[DFT-r2SCAN] Zn2Ba2P2O [C2/m, No. 12]: magnitude of e²qQ/h at the O site = 4.55 MHz, O NQR frequency ν_NQR (highest line) = 1.37 MHz
[r2SCAN+rVV10] Ba3BAsS7 [Pnma, No. 62]: E above hull = 2 meV/atom, crystal binding energy relative to isolated atoms = 4.62 eV/atom, theoretical density = 3.84 g/cm³
[DFT-r2SCAN] intermetallic Au4Al [I4/m, No. 87]: ε′(633 nm) = -15, imaginary part of the dielectric function at 633 nm = 11
[DFT-r2SCAN] intermetallic Sc2Pt4GaSn [Amm2, No. 38]: reflectivity for light of wavelength 450 nm = 45 %, reflectivity for light of wavelength 550 nm = 48 %, reflectivity for light of wavelength 633 nm = 54 %, reflectivity for light of wavelength 650 nm = 54 %
[DFT-r2SCAN] platinum gold antimonide PtAuSb [C2/m, No. 12]: V/N = 19.6 A^3/atom
[r2SCAN shifted to the HSE06 gap] CrSn3P6O24 [R3, No. 146]: refractive index in the long-wavelength limit = 2.11, ε_∞ = 4.46, refractive index at 589 nm = 2.80, birefringence in the long-wavelength limit = 0.056, birefringence Δn at 589 nm = 0.646, energy at which direct absorption first reaches 1 per micrometre = 1.66 eV
[r2SCAN+rVV10 shifted to the HSE06 gap] RbYNiS3 [P21/m]: refractive index in the long-wavelength limit = 2.38, ε_∞ = 5.67, refractive index at 589 nm = 2.87, birefringence in the long-wavelength limit = 0.703, birefringence Δn at 589 nm = 1.667, energy at which direct absorption first reaches 1 per micrometre = 1.98 eV
[r2SCAN+U] MgCoSn2V3P6O24 [P1, No. 1]: magnitude of e²qQ/h at the Co site = 81.8 MHz, Co NQR frequency ν_NQR (highest line) = 16.6 MHz
[DFT-r2SCAN] scandium titanium nitride ScTi4N6 [Cmcm, No. 63]: interband ε_2 at 3 eV = 10, interband ε_2 at 5 eV = 9.6
[r2SCAN+rVV10] K3LiU2Te6 [C2/m]: average QTAIM charge of K = 0.79 e, average QTAIM charge of Li = 0.91 e, average QTAIM charge of U = 1.78 e, average QTAIM charge of Te = -1.14 e
[r2SCAN with spin–orbit coupling] SnSb4Se7 [P-3m1, No. 164]: hole-band spin splitting = 0.00 meV, linear spin-splitting coefficient for holes = 0.00 eV Å, spin splitting of the conduction band = 0.00 meV, spin-splitting parameter α of the conduction band = 0.00 eV Å
[r2SCAN+rVV10] C17H13BF4N2O3 [P-1, No. 2]: principal EFG component V_zz at the B site = 0.144 ×10²¹ V/m², B-site field-gradient asymmetry parameter = 0.98, magnitude of e²qQ/h at the B site = 0.141 MHz, B NQR frequency ν_NQR (highest line) = 0.081 MHz
[r2SCAN+U] Rb2TlCo2F7 [Imm2]: average atomic basin volume of rubidium from Bader analysis = 24.6 Å³, average atomic basin volume of thallium from Bader analysis = 24.2 Å³, average atomic basin volume of cobalt from Bader analysis = 9.1 Å³, average atomic basin volume of fluorine from Bader analysis = 13.7 Å³
[r2SCAN+rVV10] YN3O9 [P21/c, No. 14]: number of electrons in occupied 4d states per Y atom = 1.1, yttrium 4d band centre (filled states only, valence band top at zero) = -4.09 eV, number of electrons in occupied 2p states per N atom = 1.8, nitrogen 2p band centre (filled states only, valence band top at zero) = -7.54 eV, number of electrons in occupied 2p states per O atom = 4.4, oxygen 2p band centre (filled states only, valence band top at zero) = -2.99 eV
[r2SCAN+rVV10] Ba4As2O [I4mm, No. 107]: pressure coefficient of the band gap dE_g/dP = -41.3 meV/GPa, calculated hydrostatic deformation potential of the gap (dE_g/dlnV) = 1.74 eV, calculated V(∂E_g^dir/∂V) = 1.74 eV, bulk modulus of elasticity = 42.0 GPa
[DFT-r2SCAN] vanadium tungsten germanide V3W3Ge2 [R32, No. 155]: calculated band-gap energy = 0.00 eV
[DFT-r2SCAN] holmium chromium oxide Ho2CrO6 [C2/c, No. 15]: electron effective mass along the b axis = 3.5 m0, electron effective mass at 17° from the c axis = 4.7 m0, electron mass in a direction 17° away from the perpendicular to the b–c plane = 25 m0
[DFT-r2SCAN] intermetallic Sr2CaAg2Al7 [R-3m, No. 166] (remark: metallic, and in good metals electrons carry most of the heat): bulk-to-shear modulus ratio = 1.56, longitudinal sound velocity = 5.39 km/s, S-wave velocity V_S = 3.17 km/s, mean sound speed = 3.51 km/s, Debye temperature = 376 K, amorphous limit of the lattice thermal conductivity = 0.85 W/m-K
[r2SCAN+rVV10] calcium scandium zirconium antimonide Ca2ScZrSb4 [P2/m, No. 10], 121Sb Mössbauer resonance: ⟨δ⟩ relative to InSb = 0.94 mm/s
[DFT-r2SCAN] ytterbium protactinium oxide YbPa3O8 [Pm-3m, No. 221]: Pa–O nearest-neighbor distance = 2.32 Å, Yb–O nearest-neighbor distance = 2.39 Å
[r2SCAN+rVV10 shifted to the HSE06 gap] rubidium americium bromide Rb2AmBr6 [C2/m, No. 12]: calculated E_onset − E_g = 0.11 eV, energy at which direct absorption first reaches 10 per micrometre = 1.26 eV, direct optical absorption coefficient α at λ = 589 nm = 9.5 per μm, photovoltaic efficiency limit of a 0.5 μm film from direct optical transitions = 29.1 %
[DFT-r2SCAN] Cu2AcGeSi [I4mm, No. 107]: free-carrier plasma energy without interband screening = 5.08 eV, minimum unscreened plasma energy over polarizations = 4.96 eV, lowest plasmon energy = 14.21 eV, solar absorptance at zero transmittance = 47 %, visible light transmission (VLT) through a 10 nm film = 29 %, spectral extent of optical hyperbolicity = 0.00 eV
[r2SCAN+rVV10] C12H8AgF3N2O4S [P-1, No. 2]: C–H nearest-neighbor distance = 1.08 Å, C–O nearest-neighbor distance = 1.22 Å, C–F nearest-neighbor distance = 1.34 Å, C–N nearest-neighbor distance = 1.34 Å, minimum C–C interatomic distance = 1.38 Å, O–S nearest-neighbor distance = 1.45 Å
[DFT-r2SCAN] lithium barium strontium arsenide Li4Ba2SrAs4 [Immm, No. 71]: r2SCAN band gap without spin-orbit coupling = 0.29 eV